bare TiN(100) versus amorphous SiO2 with 4.1 OH per nm², initial uptake of dimethylbis(methylcyclopentadienyl)hafnium with no inhibitor, precursor pressure of 10 Pa by transition-state theory on optB88-vdW//r2SCAN+rVV10 (no better than guessing on published processes) (remark: r2SCAN+rVV10 missed its lab check on sticking probabilities; first steps on ideal surfaces, not a film's selectivity; one patch of a glass that a learned potential made; the limits are for a further step that takes 1 s or no time; the slab has a lower form; this approach missed its lab check on selectivity; uptake on TiN(100) may be too high) -> lower bound on log₁₀(r_TiN(100)/r_SiO2) at 150 °C -8.7, lower bound on log₁₀(r_TiN(100)/r_SiO2) at 250 °C -8.1, lower bound on log₁₀(r_TiN(100)/r_SiO2) at 350 °C -7.3, upper bound of the log10 uptake-rate ratio of TiN(100) to SiO2 at 150 °C -6.3, upper bound of the log10 uptake-rate ratio of TiN(100) to SiO2 at 250 °C -6.2, upper bound of the log10 uptake-rate ratio of TiN(100) to SiO2 at 350 °C -5.7